Simulation summary

formula; symmetry; system; experimental value; theory; remark; result
Ag3Al7; -; slab model of the (110) surface, about 12 Å thick ({551} on the underlying cubic axes); -; PBEsol; -; "lattice parameter a 5.583 Å; lattice parameter b 10.23 Å; mean nearest-neighbor separation 2.727 Å; thickness t measured between outermost atomic centres 10.60 Å"
HfZrCu3; #63; (010) face, 12.6 Å film; -; HSE06; -; computed bandgap energy 0.00 eV
Y2Pd6B; P4/mmm; -; -; LDA; -; DOS near E_F (about ±0.4 eV) 0.374 states/eV per atom
CuF3 (copper trifluoride); -; Va_Cu⁰ defect in a sheet, 32-atom cell; -; r2SCAN; doubtful: two programs disagree under PBEsol; "net spin magnetic moment per cell 11 Bohr magnetons; max. atomic spin moment m_s 1.202 Bohr magnetons"
face-centered cubic iridium; -; (311) face, 3.5 Å film; Ir (fcc, Fm-3m): work function = 5.27 eV (298 K); v2-sregTM; -; work function 5.21 eV
Nb5Mo4; #139; (110) face, 20.4 Å film; -; HSE06; -; DOS near E_F (about ±0.2 eV) 0.668 states/eV per atom
FrZnI3; #36; -; -; PET-MAD-S 1.6+D3(BJ) (machine-learned potential); -; ΔH_f -1.36 eV per atom
LiHfZrN3; C2/m; -; -; RPA@r2SCAN; -; alloy formation enthalpy from the P-3m1 parent compounds LiHf2N3 and LiZr2N3 8.099 meV atom⁻¹
Hg2Mg3STe4; #8; -; -; HSE06; -; computed bandgap energy 0.44 eV
Ti5Ga3; #140; (101) face, 6.6 Å film; -; PBEsol; -; total magnetic moment per atom 0.29 μB per atom
SrCaAuP; #8; -; -; PBEsol; doubtful: it relaxed to a cell whose proportions differ from the given one's by over 8%; "G_H 12.97 GPa; Hill Young's modulus E_H 34.43 GPa; highest Γ-point phonon frequency of the simulation cell 270.0 cm⁻¹; alloy formation enthalpy from the R3m parent compounds Sr2AuP and Ca2AuP 10.68 meV atom⁻¹; ν_VRH 0.327; polycrystalline longitudinal sound velocity 3.093 km s⁻¹"
Zr4Ag; #87; (101) face, 10.7 Å film; -; BEEF-vdW; doubtful: it includes the strain energy of another functional's geometry; surface energy per unit area 1.87 J m-2
Y2CSe; P63/mmc; neutral Y vacancy, 32-atom cell; -; TASK; -; "computed max. energy gap near E_F 0.863 eV; computed energy gap between occupied and unoccupied states 0.000 eV"
Ca6Pd2Ge; P-62m; (10-10) surface, 13.4 Å film; -; optB88-vdW; -; DOS near E_F (about ±0.2 eV) 0.825 states/eV per atom
PdAgTl2Cl6; #225; Va_Ag⁰ defect, 40-atom cell, from the pure elements; -; r2SCAN+SOC; doubtful: it includes the strain energy of another functional's geometry; defect formation enthalpy ΔH_f 0.45 eV
LiTl2GaF6; #164; Va_F⁰ defect, 30-atom cell, from the pure elements; -; HSE06; -; defect formation enthalpy ΔH_f 5.38 eV